r2SCAN with HSE06 band edges predicts that Au on the Ga site (Au(Ga)) in GaAs (gallium arsenide) (optimal growth conditions for doping, Au at 0 eV and Ga at -0.83 eV on a chemical-potential scale where the pure elements are 0) (remark: not checked against measurements) has a formation energy with Fermi level at valence band top (charge -1) of 1.96 eV, a formation energy with Fermi level at valence band top (charge -2) of 2.84 eV and a formation energy with Fermi level in mid gap of 1.28 eV. r2SCAN+rVV10 predicts that a Ru atom (bonded to 6 C, and to 2 Si and 2 Ti of the surface) of intact adsorbed RuCp2 on bare C54-phase TiSi2(001) (areal coverage of 0.64 per square nanometer) (remark: the thin slab distorts; the surface is metastable, as it has a lower form; partly dissociated, with a bond stretched by over 18%) has a shortest bond length Ru-C of 2.22 Å, a longest bond length Ru-C of 2.32 Å, a shortest bond length Ru-Si (to the surface) of 2.34 Å, a longest bond length Ru-Si (to the surface) of 2.36 Å, a shortest bond length Ru-Ti (to the surface) of 2.82 Å and a longest bond length Ru-Ti (to the surface) of 3.07 Å. DFT-r2SCAN gives oxygen vacancy with incorporated fluorine near the interface between amorphous HfO2 and the amorphous In2O3 beneath it (2.4 Å deep in a-In2O3, measured from interface 1) (remark: one site in one model; shallow levels aren't counted) a stable charge across the gap of amorphous In2O3 of 1 e. CCSD(T)//ωB97X-D3(BJ) predicts that the gas-phase ion-pair formation e⁻ + WOCl → WO⁺ + Cl⁻ + e⁻ (remark: not checked against measurements; some of this molecule's thresholds have a large triples correction) has a thermochemical threshold energy at 0 K of 8.80 eV.